Calculated properties

Task: estimate the r2SCAN+rVV10 result for Pt2RhSe6 in C2/m.
Answer: density of states at the Fermi level with spin-orbit coupling 0.20 per eV per atom

Q: What does r2SCAN+rVV10 give for Hf2Na3PuTe6 in C2/m, #12?
A: The density of states at the Fermi level with spin-orbit coupling is 0.40 per eV per atom.

Q: What does r2SCAN give for AuTaS2 in P63/mmc?
A: The density of states at the Fermi level with spin-orbit coupling is 0.10 per eV per atom.

Q: What does r2SCAN+rVV10 give for CuSe2Te in Cm, #8?
A: The density of states at the Fermi level with spin-orbit coupling is 0.24 per eV per atom.